Computed values

r²SCAN predicts that Sc2Fe3Rh (P63/mmc) has a C_abs/V of a small sphere in water (400–700 nm) of 15 μm²/μm³ and a C_abs/V of a small sphere in water (700–1350 nm) of 4.0 μm²/μm³.
r²SCAN predicts that SrRu4Sb12 (Im-3) has a C_abs/V of a small sphere in water (400–700 nm) of 6.4 μm²/μm³ and a C_abs/V of a small sphere in water (700–1350 nm) of 2.9 μm²/μm³.
r²SCAN predicts that MgHfPdPt (F-43m) has a C_abs/V of a small sphere in water (400–700 nm) of 29 μm²/μm³ and a C_abs/V of a small sphere in water (700–1350 nm) of 4.3 μm²/μm³.
r²SCAN predicts that MnRu3Y2 (P63/mmc, No. 194) has a C_abs/V of a small sphere in water (400–700 nm) of 12 μm²/μm³ and a C_abs/V of a small sphere in water (700–1350 nm) of 3.7 μm²/μm³.
r²SCAN gives Ir (iridium) (R-3m, No. 166) a C_abs/V of a small sphere in water (400–700 nm) of 6.2 μm²/μm³ and a C_abs/V of a small sphere in water (700–1350 nm) of 2.3 μm²/μm³.
r²SCAN predicts that Ga2RhSc2 (C2/m, No. 12) has a C_abs/V of a small sphere in water (400–700 nm) of 19 μm²/μm³ and a C_abs/V of a small sphere in water (700–1350 nm) of 5.2 μm²/μm³.
r²SCAN gives InNb2Ni2 (P42/mnm, No. 136) a C_abs/V of a small sphere in water (400–700 nm) of 11 μm²/μm³ and a C_abs/V of a small sphere in water (700–1350 nm) of 3.7 μm²/μm³.
r2SCAN+rVV10 gives AsSi3Te4Y8 (R-3m, No. 166) a C_abs/V of a small sphere in water (400–700 nm) of 14 μm²/μm³ and a C_abs/V of a small sphere in water (700–1350 nm) of 4.5 μm²/μm³.
r²SCAN gives Al5Pd2 (C2/c, No. 15) a C_abs/V of a small sphere in water (400–700 nm) of 11 μm²/μm³ and a C_abs/V of a small sphere in water (700–1350 nm) of 4.4 μm²/μm³.
r²SCAN gives La3Ga2Sn3 (Cmcm) a C_abs/V of a small sphere in water (400–700 nm) of 13 μm²/μm³ and a C_abs/V of a small sphere in water (700–1350 nm) of 4.6 μm²/μm³.
r²SCAN predicts that SmAuIn (P-62m) has a C_abs/V of a small sphere in water (400–700 nm) of 14 μm²/μm³ and a C_abs/V of a small sphere in water (700–1350 nm) of 4.3 μm²/μm³.
r²SCAN predicts that WPdAu (P4/nmm) has a C_abs/V of a small sphere in water (400–700 nm) of 13 μm²/μm³ and a C_abs/V of a small sphere in water (700–1350 nm) of 3.8 μm²/μm³.
r²SCAN predicts that skutterudite rhodium triantimonide has a C_abs/V of a small sphere in water (400–700 nm) of 7.4 μm²/μm³ and a C_abs/V of a small sphere in water (700–1350 nm) of 0.91 μm²/μm³.
r²SCAN gives Ag4LaSn (F-43m, No. 216) a C_abs/V of a small sphere in water (400–700 nm) of 14 μm²/μm³ and a C_abs/V of a small sphere in water (700–1350 nm) of 3.3 μm²/μm³.
r²SCAN gives RhGe (Pnma) a C_abs/V of a small sphere in water (400–700 nm) of 12 μm²/μm³ and a C_abs/V of a small sphere in water (700–1350 nm) of 4.9 μm²/μm³.
r2SCAN+U predicts that Co2O5P (I41/amd, No. 141) has a C_abs/V of a small sphere in water (400–700 nm) of 5.7 μm²/μm³ and a C_abs/V of a small sphere in water (700–1350 nm) of 17 μm²/μm³.
r2SCAN+rVV10 predicts that Ac2LaP4Th (P2/m, No. 10) has a C_abs/V of a small sphere in water (400–700 nm) of 9.8 μm²/μm³ and a C_abs/V of a small sphere in water (700–1350 nm) of 7.1 μm²/μm³.
r²SCAN predicts that AgPd6Ti (P4/mmm, No. 123) has a C_abs/V of a small sphere in water (400–700 nm) of 10 μm²/μm³ and a C_abs/V of a small sphere in water (700–1350 nm) of 3.7 μm²/μm³.
r²SCAN gives Ni12Sn3W (P4/mmm, No. 123) a C_abs/V of a small sphere in water (400–700 nm) of 15 μm²/μm³ and a C_abs/V of a small sphere in water (700–1350 nm) of 3.1 μm²/μm³.
r²SCAN gives Al2PdV (P4/mmm, No. 123) a C_abs/V of a small sphere in water (400–700 nm) of 13 μm²/μm³ and a C_abs/V of a small sphere in water (700–1350 nm) of 3.6 μm²/μm³.
r²SCAN gives Co2NiW (P4/mmm, No. 123) a C_abs/V of a small sphere in water (400–700 nm) of 7.0 μm²/μm³ and a C_abs/V of a small sphere in water (700–1350 nm) of 2.1 μm²/μm³.
r²SCAN predicts that AgAu4Ba2Ga3 (P-4m2, No. 115) has a C_abs/V of a small sphere in water (400–700 nm) of 26 μm²/μm³ and a C_abs/V of a small sphere in water (700–1350 nm) of 5.2 μm²/μm³.
r²SCAN gives CaPt2Sc2 (I4/mmm, No. 139) a C_abs/V of a small sphere in water (400–700 nm) of 23 μm²/μm³ and a C_abs/V of a small sphere in water (700–1350 nm) of 8.0 μm²/μm³.
r²SCAN predicts that Mg3Pd2Sn2 (C2/m, No. 12) has a C_abs/V of a small sphere in water (400–700 nm) of 15 μm²/μm³ and a C_abs/V of a small sphere in water (700–1350 nm) of 5.3 μm²/μm³.